1. LaYTa2O8 in P2/c, (2+2) SL: r2SCAN V/N 13.1 A^3/atom
2. ordered Mo1.5W1.5Si in R-3, (2+2) SL: r2SCAN density 12.65 g/cm^3, average distance from each atom to its closest neighbor 2.512 Å, lattice parameter a 6.927 Å, c lattice constant 16.98 Å, average distance d_avg from Mo to the 14 nearest atoms 2.848 Å, average distance d_avg from W to the 14 nearest atoms 2.846 Å
3. InGaSSe2, freestanding sheet, bilayer, parallel stacking, Se over Se: LDA (remark: doubtful: the k-mesh, or the interpolation on it, may be too coarse) work function 4.52 eV
4. Hf4Fe3Ir in P4/mmm: PBEsol+DMFT largest screened d-shell local moment in the paramagnetic phase 0.408 Bohr magnetons, highest instantaneous on-site magnetic moment of the d electrons 1.687 Bohr magnetons, quasiparticle mass enhancement 1.490
5. Ti6HfAl in P-6m2, (1+1) SL: PBEsol average DOS within approximately ±0.4 eV of the Fermi level 1.121 states/eV per atom
6. CrB-type YGe in Cmcm: MACE-MPA-0 (machine-learned potential) formation energy from the elements -0.91 eV/atom
7. Mn2CoNiSi2 in Pmc21, (1+1) SL: r2SCAN V/N 11.9 A^3/atom
8. CsLuTe2 in R-3m: r2SCAN hole effective mass (harmonic mean over directions) 0.344 m_e
9. ordered Hf0.5Zr0.5Ge in Pmc21, (2+2) SL: r2SCAN density 9.322 g/cm^3, average distance from each atom to its closest neighbor 2.692 Å, lattice parameter a 3.919 Å, unit cell dimension b 5.366 Å, c lattice constant 7.031 Å, average distance d_avg from Hf to the 7 nearest atoms 2.818 Å
10. TiFeIrGa in F-43m: PBEsol average DOS within approximately ±0.4 eV of the Fermi level 0.342 states/eV per atom
11. HfZrZnN in Amm2, 1 + 1 superlattice: PET-OMat-S (machine-learned potential) V/N 15.5 A^3/atom
12. BaSr2TeSe2 in Cc: HSE06 formation energy from the elements -2.15 eV/atom
13. Ti4WRu3 in P4/mmm: r²SCAN+SOC formation energy from the elements -0.62 eV/atom
14. Ag5Pd5Sn2 in Pmma, (2+2) SL: PBEsol formation energy from the elements -0.22 eV/atom
15. IrCd2Sn2 in Aea2, (1+1) SL: PBEsol V/N 22.9 A^3/atom
16. SrCuGaN in P4/nmm: PBEsol average DOS within approximately ±0.4 eV of the Fermi level 0.314 states/eV per atom